Calculated properties

DFT (PBEsol) gives AgScSiSe4 (I-4) an elastic Debye temperature of 160.9 K.
HSE06 hybrid DFT predicts that Ca3IrC4 (C2/m) has an elastic Debye temperature of 347.5 K.
DFT (PBEsol) predicts that Li2LaBiTe4 (P2/m) has an elastic Debye temperature of 183.2 K.
HSE06 hybrid DFT gives TiCu2Sb (P4/mmm) an elastic Debye temperature of 370.9 K.
DFT (PBEsol) predicts that Pb3SeO4I2 (Amm2) has an elastic Debye temperature of 199.1 K.
DFT (PBEsol) predicts that ZnSc2O (R3m) has an elastic Debye temperature of 325.3 K.
DFT (PBEsol) predicts that PtAuZn (I4mm) has an elastic Debye temperature of 226.7 K.
HISS predicts that MgRh2Al (P4/mmm) has an elastic Debye temperature of 500.8 K.
GFN1-xTB (tight binding) gives HfSi5C6 (R3) an elastic Debye temperature of 654.1 K.
DFT (PBEsol) gives Nb2Ir3 (Immm) an elastic Debye temperature of 366.1 K.
DFT (PBEsol) predicts that MgHgZn2S4 (R3m) has an elastic Debye temperature of 267.7 K.
GFN1-xTB (tight binding) predicts that Cu2CdI4 (P-42m) has an elastic Debye temperature of 146.6 K.
DFT-LDA gives KAsS2 (P-3m1) an elastic Debye temperature of 356.9 K.
DFT (PBEsol) predicts that La2RhSe (P4/mmm) has an elastic Debye temperature of 216.6 K.
DFT (PBEsol) gives Ta5In3 (Cmmm) an elastic Debye temperature of 277.1 K.
PET-OMAD-S (machine-learned potential) predicts that MgCuP (P63mc) (remark: doubtful: it relaxed to a cell whose proportions differ from the given one's by over 8%) has an elastic Debye temperature of 366.7 K.